Computed values

## SrPdSi (P63/mmc)
r2SCAN results
mean density of states in a window of roughly ±0.2 eV centred on EF: 0.893 states/eV per atom
intraband plasma frequency ωp (isotropic average): 5.465 eV
intraband plasma frequency ωp (E ∥ ab): 6.572 eV
unscreened plasma frequency along c: 1.789 eV
bulk resistivity × MFP, directional mean: 10.16 10⁻¹⁶ Ω m²
basal-plane ρλ: 7.231 10⁻¹⁶ Ω m²

## rhombohedral Na2PtI6 (R-3), -3% uniaxial deformation along [11-20]
r²SCAN+D3(BJ) results
strain energy: 2.213 meV per atom
uniaxial stress σ (positive in tension): -0.675 GPa

## Sr6SiGeO2 (Imm2), at 1.5 GPa
PBEsol results
remark: without LO-TO splitting
ω_max(Γ): 361 cm-1

## Sr2AuO2Cl (R-3m)
r2SCAN results
me*: 0.63 m_0

## orthorhombic YGaAl2N4 (Pmm2)
GAM results
remark: without LO-TO splitting
ω_max(Γ): 670 cm-1

## tetragonal MgHg2Te3 (I-4m2)
SOGGA results
minimum optical phonon frequency ω_min at the Γ point (imaginary modes negative): 21.20 cm-1

## Cr3Si-type Ti3Pt
HSE06 results
ΔEf: -0.69 eV/atom

## tetragonal AuGaSe2 (I-42d)
HSE06 results
mean atomic volume: 24.5 Å3/atom

## hexagonal NiCo2Sn2 (P-6m2)
r2SCAN results
remark: not the ground state
mean atomic volume: 15.5 Å3/atom

## tetragonal MgLaGa2 (P4/mmm)
optPBE-vdW results
calculated band gap: 0.00 eV

## TaMo3N4 (P-3m1)
N12 results
ΔEf: -0.49 eV/atom

## InTeS (Cmcm), at 4.5 GPa
PBEsol results
remark: doubtful: the k-mesh, or the interpolation on it, may be too coarse
minimum optical phonon frequency ω_min at the Γ point (imaginary modes negative): -42.33 cm-1

## cubic NbTa2 (Fd-3m)
PBEsol results
maximum phonon frequency at Γ (simulation cell): 274.4 cm-1
Poisson's ratio (Hill): 0.373
longitudinal wave speed cL in a polycrystal: 4.438 km s⁻¹
vt (polycrystal): 2.000 km s⁻¹
Debye temperature from elastic constants: 254.2 K

## orthorhombic Ta7Cr (Cmmm)
MS1 results
mean atomic volume: 16.9 Å3/atom

## Hf3TiC2Ge2 (P3m1)
PBEsol results
resistivity ρ at 300 K: 21.6 μΩ-cm

## Ce4Mn4SiGe3 (I4mm)
HISS results
mean atomic volume: 18.9 Å3/atom

## rhombohedral BaCa2Si6 (R-3)
r2SCAN results
density ρ: 3.099 g/cm3
mean distance to the closest neighbouring atom: 2.650 Å
unit-cell parameter a: 6.815 Å
lattice parameter c: 15.43 Å
mean nearest-neighbour (NN) distance of barium for a coordination number of 6: 3.193 Å
mean nearest-neighbour (NN) distance of calcium for a coordination number of 6: 3.108 Å

## tetragonal Na2MoF5 (P4/mmm)
PET-OMat-S (machine-learned potential) results
remark: not the ground state
mean atomic volume: 18.1 Å3/atom

## orthorhombic Sc2ZrN3 (Immm)
PBEsol results
ΔEf: -2.08 eV/atom

## beta-Al2TiO5 (Cmcm)
r2SCAN results
static εr: 14.3

## orthorhombic Ag2Al (Cmmm)
SCAN+rVV10 results
remark: doubtful: it relaxed to a cell whose proportions differ from the given one's by over 8%
calculated band gap: 0.00 eV

## tetragonal Ni2CuIn (P4/mmm), lattice parameters set to Pd2CuIn values
r2SCAN results
mean distance to the closest neighbouring atom: 2.751 Å
mean Ni-site bond distance (CN = 12): 2.792 Å

## orthorhombic Ti5Ta (Cmmm)
EAM (force field) results
isotropic shear modulus μ (Hill approximation): 33.61 GPa
Hill-averaged Young's modulus: 92.40 GPa
Poisson's ratio (Hill): 0.375
longitudinal wave speed cL in a polycrystal: 5.073 km s⁻¹
vt (polycrystal): 2.271 km s⁻¹
Debye temperature from elastic constants: 291.8 K

## rhombohedral Sc2S2Se (R-3m)
LDA results
directionally averaged hole effective mass (harmonic mean): 0.348 m_0
isotropic shear modulus μ (Hill approximation): 22.16 GPa
Hill-averaged Young's modulus: 56.06 GPa
elastic constant C11: 118.2 GPa
elastic constant C12: 30.77 GPa